Within DFT-HSE06, the sulfur–vacancy pair (SSi–VSi) in silicon (Si) (charge +1, spin 1/2, about Cs symmetry, nucleus: Si with 4 Si at 2.35 to 2.36 Å, 3.81 Å from the atom with the most spin) is found to have a net spin on the atom (in its Voronoi cell) of 0.036 electrons, a net s spin on the atom (in its PAW sphere) of 0.003 electrons, a net p spin on the atom (in its PAW sphere) of 0.014 electrons and a net d spin on the atom (in its PAW sphere) of 0.001 electrons.
Within DD-PBE0 on HSE06 geometries, Si on C's site next to a vacancy of C in 4H-SiC (P63mc) (4H polytype, charge -1, spin 1/2, on the quasi-cubic site of C and the quasi-cubic site of C, about C1 symmetry, nucleus: Si with 4 C at 1.89 to 1.90 Å, 6.07 Å from the atom with the most spin) is found to have a net spin on the atom (in its Voronoi cell) of 0.021 electrons.
Within r2SCAN on HSE06 geometries, the nitrogen-vacancy pair (NO–VO) in orthorhombic hafnium oxide (HfO2) (Pca2_1) (charge 0, spin 1/2, on the O site with 3 Hf at a mean 2.10 Å and the O site with 4 Hf at a mean 2.18 Å, about C1 symmetry, nucleus: N with 4 Hf at 2.07 to 2.21 Å, part of the defect, 4.47 Å from the atom with the most spin) (remark: the electron may be partly the host's own) is found to have a net spin on the atom (in its Voronoi cell) of 0.064 electrons.